r2SCAN on HSE06 geometries gives Sb on N's site in β-Si3N4 (space group P63/m) (charge +1, spin 1/2, on the N site with 3 Si at a mean 1.74 Å, about Cs symmetry, nucleus: N with 3 Si at 1.68 to 1.73 Å, 3.57 Å from the atom with the most spin) (remark: this charge is never the stable one; in a test radical the isotropic part was over 25% off the all-electron value) a ¹⁴N Fermi contact hyperfine constant of 9.83 MHz and a dipolar hyperfine coupling T of ¹⁴N (A∥ = A_iso + 2T) of 1.12 MHz.

hybrid DFT (HSE06) gives Cr on Ga's site in wurtzite GaN (space group P63mc) (charge +1, spin 1, about C3v symmetry, nucleus: N with 4 Ga at 1.94 to 1.95 Å, 3.75 Å from the atom with the most spin, mean of 6 alike) a ¹⁴N Fermi contact hyperfine constant of 0.45 MHz, a dipolar hyperfine coupling T of ¹⁴N (A∥ = A_iso + 2T) of 0.12 MHz, a ¹⁴N NQCC of -0.10 MHz, an asymmetry parameter η of 0.55, an atomic spin population (Voronoi partitioning) of 0.002 electrons and an atomic p spin population ρ_p (PAW sphere) of 0.001 electrons.

PBEsol on HSE06 geometries predicts that interstitial C in wurtzite AlN (space group P63mc) (charge 0, spin 1, about Cs symmetry, nucleus: N with 4 Al at 1.88 to 1.92 Å, 2.9 Å from the atom with the most spin) (remark: the ground state is unsure) has a ¹⁴N Fermi contact hyperfine constant of 7.69 MHz, a dipolar hyperfine coupling T of ¹⁴N (A∥ = A_iso + 2T) of 1.14 MHz, a ¹⁴N NQCC of 0.13 MHz and an atomic spin population (Voronoi partitioning) of 0.049 electrons.

DD-PBE0 on HSE06 geometries gives the Vac_O–Vac_Si pair in sinoite (Si2N2O) (charge -1, spin 1/2, about C1 symmetry, nucleus: N with 2 Si at 1.63 Å, 3.05 Å from the atom with the most spin) a ¹⁴N Fermi contact hyperfine constant of 9.84 MHz, a dipolar hyperfine coupling T of ¹⁴N (A∥ = A_iso + 2T) of 1.70 MHz and an atomic spin population (Voronoi partitioning) of 0.032 electrons.